DFT results

Q: What does DFT-r2SCAN give for TaTe [Pnma]?
A: The ΔH_f is -0.09 eV per atom.

Q: What does DFT-r2SCAN give for Na4LiAgAl2F12 [R3]?
A: The cell volume per atom is 11.4 A^3/atom.

Q: What does Boltzmann equation in r2SCAN give for MgZn2N2 [P-3m1]?
A: The proportion of κ_L due to wave-like phonon tunnelling at room temperature (Boltzmann equation, r2SCAN) is 13.98 %, the anisotropy factor κ_lat(max)/κ_lat(min) at room temperature from the BTE with the r2SCAN meta-GGA is 1.05, the lowest directional κ_L at room temperature (r2SCAN, phonon BTE) is 3.60 W/(m K), the average frequency-normalised phonon linewidth at room temperature (Boltzmann transport, r2SCAN) is 7.86 % and the isotropic average of the lattice thermal conductivity at room temperature at the r2SCAN level is 3.66 W/(m K).

Task: estimate the DFT-r2SCAN result for a MnAg3(103) slab [P4/mmm].
Answer: γ_surf 1.13 J m⁻²

Task: estimate the r2SCAN+rVV10 result for Li2RhIr [P-6m2].
Answer: elastic shear modulus 60 GPa and E 158 GPa

Q: What does DFT-r2SCAN give for a Sc2GeSiO2(100) slab [P-4m2]?
A: The work function Φ is 3.83 eV.

Task: estimate the DFT-r2SCAN result for Ti3Mn4Co5Ge4 [R3m].
Answer: ΔH_f -0.32 eV per atom

Task: estimate the r2SCAN+rVV10 result for La2RuCN2 [Immm].
Answer: ρ 7.43 g cm⁻³, energy relative to competing phases 276 meV atom⁻¹, cohesive energy per atom 6.19 eV per atom and density of states at the Fermi level 0.42 per eV per atom

Q: What does r2SCAN+D4 give for Li2Ge2S5 [Pmm2]?
A: The cell volume per atom is 20.9 A^3/atom.

Task: estimate the DFT-r2SCAN result for K12WO6 [Im-3m].
Answer: reflectance difference between polarizations at 633 nm 0 points, average interband ε_2 from 800 to 2500 nm 6.7, spectrally averaged (700–1350 nm) volume-normalised absorption of a small nanosphere in water 30.3 μm² per μm³ and spectrally averaged (400–700 nm) volume-normalised absorption of a small nanosphere in water 14.6 μm² per μm³

Q: What does HSEsol give for MgCdTe2 [P-4m2] (remark: without LO-TO splitting)?
A: The highest Γ-point phonon frequency is 260 cm-1.

Q: What does DFT-r2SCAN give for Mg2TiO3 [R-3m]?
A: The magnetic moment per atom is 0.00 μ_B/atom.